Calculations on a surface Mo atom (bonded to 10 Mo, and to C of the adsorbate; level with the adsorbate-free surface's top heavy atom; one of 2 alike) beside reacted GaEt3 (split into C4H10Ga (on Mo) and C2H5 (on Mo)) on clean Mo(110) (coverage = 0.89/nm2) with r2SCAN ΔSCF on r2SCAN+rVV10 geometries (remark: its lab check passed, but had no case like this; other products may be lower) yield a core-level Mo 3d5/2 binding energy (from the Fermi level, calibrated to one measured line) of 227.73 eV, a core-level Mo 3d5/2 binding-energy shift (relative to the substrate's own line) of -0.17 eV, an initial-state part of the Mo 3d5/2 shift (relative to the substrate's own line) of -0.03 eV and a final-state (screening) part of the Mo 3d5/2 shift (relative to the substrate's own line) of -0.14 eV.

With PBEsol ΔSCF on r2SCAN+rVV10 geometries, we obtain for a Mo atom (bonded to O and 4 Cl) of intact adsorbed MoOCl4 on TiN(111), with a full layer of O in the places of the next N, and H on one O in three (coverage 1.08 per nm²) (remark: its lab check passed, but had no case like this; an idealized termination; its calibration, in a metal, may not carry over; a bond of the surface opens; about the mean of a spin-split line; less sure for a transition metal in a compound) a core-level Mo 3d5/2 binding energy (from the Fermi level, calibrated to one measured line) of 228.92 eV.

Calculations on a Mo atom (in C5MoO5; bonded to 5 C, and to N of the surface) of the adsorbed product of the step Mo(CO)6 → Mo(CO)5* + CO on β-Si3N4(0001) termination carrying 6.0 NH2 + 6.0 NH per nm² (coverage = 0.67/nm2) with r2SCAN ΔSCF on r2SCAN+rVV10 geometries (remark: its lab check passed, but had no case like this; its calibration, in a metal, may not carry over; the product may have lower forms; less sure for a transition metal in a compound) yield a core-level Mo 3d5/2 binding energy (from the vacuum level of the adsorbate-free surface, calibrated to one measured line) of 232.39 eV.

With r2SCAN ΔSCF on r2SCAN+rVV10 geometries, we obtain for a Mo atom (in HMoO3; bonded to 3 O, and to 2 O of the surface) of the adsorbed product of the step O-MoO2Cl* + H2O → O-MoO2(OH)* + HCl (earlier: MoO2Cl2 binds at O-H and loses Cl as HCl) on surface-hydroxylated m-HfO2(-111) (2.3 OH_t and 2.3 OH_br per nm²) (coverage = 0.76/nm2) (remark: its lab check passed, but had no case like this; its calibration, in a metal, may not carry over; the product may have lower forms; less sure, as electrons probably drifted into a level that the hole pulls down; functionals disagree widely; less sure for a transition metal in a compound) a core-level Mo 3d5/2 binding energy (from the vacuum level of the adsorbate-free surface, calibrated to one measured line) of 237.93 eV.

Calculations on a Mo atom (in ClMoO2; bonded to 2 O and Cl, and to O of the surface) of reacted MoO2Cl2 (split into ClMoO2 (on Ga and O) and Cl (on Zn)) on clean a-InGaZnO4 slab (coverage = 0.86/nm2) with PBEsol ΔSCF on r2SCAN+rVV10 geometries (remark: its lab check passed, but had no case like this; one small patch, and a learned potential made the glass; its calibration, in a metal, may not carry over; other products may be lower; less sure, as electrons probably drifted into a level that the hole pulls down; functionals disagree widely; less sure for a transition metal in a compound) yield a core-level Mo 3d5/2 binding energy (from the vacuum level of the adsorbate-free surface, calibrated to one measured line) of 238.20 eV.

Calculations on a Mo atom (in ClMo; bonded to Cl, and to 4 W of the surface) of the adsorbed product of the step MoCl3* → MoCl2* + Cl* (earlier: MoCl5 dissociates at its bond to Cl, then the fragment gives Cl to the face) on clean W(110) (coverage = 0.88/nm2) with r2SCAN ΔSCF on r2SCAN+rVV10 geometries (remark: its lab check passed, but had no case like this; one Cl had left the Mo atom beforehand, which the equation doesn't show; its calibration, in a metal, may not carry over; the product may have lower forms; less sure for a transition metal in a compound) yield a core-level Mo 3d5/2 binding energy (from the Fermi level, calibrated to one measured line) of 227.21 eV.

Calculations on a Mo atom (in Cl4Mo; bonded to 4 Cl, and to 3 Cu of the surface) of the adsorbed product of the step MoCl5 → MoCl4* + Cl* on clean Cu(111) (coverage = 1.14/nm2) with PBEsol ΔSCF on r2SCAN+rVV10 geometries (remark: its lab check passed, but had no case like this; its calibration, in a metal, may not carry over; the product may have lower forms; about the mean of a spin-split line; less sure for a transition metal in a compound) yield a core-level Mo 3d5/2 binding energy (from the Fermi level, calibrated to one measured line) of 228.00 eV.

With r2SCAN ΔSCF on r2SCAN+rVV10 geometries, we obtain for a Mo atom (in Cl4Mo; bonded to 4 Cl, and to 3 Rh of the surface) of the adsorbed product of the step MoCl5 → MoCl4* + Cl* on clean Rh(111) (coverage = 1.01/nm2) (remark: its lab check passed, but had no case like this; its calibration, in a metal, may not carry over; the product may have lower forms; about the mean of a spin-split line; may include a change of magnetic state; less sure for a transition metal in a compound) a core-level Mo 3d5/2 binding energy (from the Fermi level, calibrated to one measured line) of 228.42 eV.

With r2SCAN ΔSCF, we obtain for a Mo atom (bonded to 1 O at 2.12 Å, 8 Mo at 2.61 to 3.17 Å and 2 Al at 2.66 to 3.06 Å; in the electrode's outer plane) in a stack of amorphous Al2O3 sandwiched between two Mo(110) electrodes (remark: atoms' shifts narrowly missed their lab check; one small model of the interface; the stack has a lower, rebuilt form) a core-level Mo 3d5/2 binding energy (from the Fermi level, calibrated to one measured line) of 228.04 eV and a core-level Mo 3d binding-energy shift (relative to the mean line inside the electrode) of -0.04 eV.

With PBEsol ΔSCF on r2SCAN+rVV10 geometries, we obtain for a Mo atom (in ClMoO2; bonded to 2 O and Cl, and to O and F of the surface) of reacted MoO2Cl2 (split into ClMoO2 (on F, O and Zn) and Cl (on Zn)) on fluorinated wurtzite ZnO(10-10), with 11.9 F per nm² (coverage = 0.75/nm2) (remark: its lab check passed, but had no case like this; the surface is metastable, as it has a lower form; its calibration, in a metal, may not carry over; other products may be lower; less sure, as electrons probably drifted into a level that the hole pulls down; functionals disagree widely; less sure for a transition metal in a compound) a core-level Mo 3d5/2 binding energy (from the vacuum level of the adsorbate-free surface, calibrated to one measured line) of 238.62 eV.

With HSE06 ΔSCF on r2SCAN+rVV10 geometries, we obtain for a Mo atom (in ClMoO2; bonded to 2 O and Cl, and to 3 O of the surface) of the adsorbed product of the step O-H* + MoO2Cl2 → O-MoO2Cl* + HCl on hydroxylated monoclinic ZrO2 (001) facet with 7.5 μ-OH groups per nm² (coverage = 0.93/nm2) (remark: its lab check passed, but had no case like this; its calibration, in a metal, may not carry over; the product may have lower forms; less sure, as electrons probably drifted into a level that the hole pulls down; functionals disagree widely; less sure for a transition metal in a compound) a core-level Mo 3d5/2 binding energy (from the vacuum level of the adsorbate-free surface, calibrated to one measured line) of 238.27 eV.

Calculations on a Mo atom (in C3H7Cl3MoO; bonded to O and 3 Cl, and to 2 O of the surface) of the adsorbed product of the step O-MoCl4* + iPrOH → O-MoCl3(OiPr)* + HCl (earlier: MoCl5 binds at O-H and loses Cl as HCl) on α-cristobalite SiO2(101) with 4.9 Q³ silanols/nm² (coverage = 0.61/nm2) with HSE06 ΔSCF on r2SCAN+rVV10 geometries (remark: its lab check passed, but had no case like this; its calibration, in a metal, may not carry over; the product may have lower forms; about the mean of a spin-split line; functionals disagree widely; less sure for a transition metal in a compound) yield a core-level Mo 3d5/2 binding energy (from the vacuum level of the adsorbate-free surface, calibrated to one measured line) of 238.87 eV.

Calculations on a Mo atom (bonded to 6 F, and to Ir of the surface) of intact adsorbed MoF6 on bare Ir(111) (coverage 0.98 per nm²) with RPBE ΔSCF on r2SCAN+rVV10 geometries (remark: its lab check passed, but had no case like this; partly dissociated, with a bond stretched by over 18%; its calibration, in a metal, may not carry over; less sure for a transition metal in a compound) yield a core-level Mo 3d5/2 binding energy (from the Fermi level, calibrated to one measured line) of 230.64 eV.